Simulation summary

When dissolved Bi in hexagonal Os in P6₃/mmc is calculated with RPBE on r²SCAN geometries (remark: the same calculation in r2SCAN missed its lab check on differences between solutes), the equilibrium vacancy-mechanism diffusion activation energy Q, measured from its lowest-energy site is 5.13 eV.

We ran optB86b-vdW on r²SCAN geometries on dissolved Si in cubic Ag in Fm3̄m (remark: the same calculation in r2SCAN missed its lab check on differences between solutes) and found that its equilibrium vacancy-mechanism diffusion activation energy Q, measured from its lowest-energy site is 1.30 eV.